Simulation summary

* zinc-blende CdTe: DFT (PBE) shear modulus (VRH average) 13.33 GPa, aggregate Young's modulus Y (VRH) 35.53 GPa, elastic constant C11 46.25 GPa, elastic constant C12 29.98 GPa, elastic constant C44 18.56 GPa, Poisson's ratio from the Hill-averaged bulk and shear moduli 0.333; vs experiment: shear modulus 14.2 GPa, Young's modulus 38 GPa (polycrystal, 298 K), C11 56.2 GPa (zinc blende, 77 K), C12 36.5 GPa (zinc blende), C44 20.4 GPa (cubic), Poisson's ratio 0.4